HSE06+D3(BJ) gives Na4LiF5 in I4/mmm a calculated Eg of 8.24 eV.
LDA predicts that Ga4SeS3 in P3m1 has a calculated Eg of 1.15 eV.
PBE0@PBE predicts that a 2D form of Bi3SbSe6 (uniaxial ΔL/L0 = +2% along the in-plane direction orthogonal to a shortest lattice vector) has a calculated Eg of 1.68 eV.
MACE-MPA-0 (machine-learned potential) predicts that Ni2AgSn in Fm-3m has a mean atomic volume of 14.7 Å³/atom.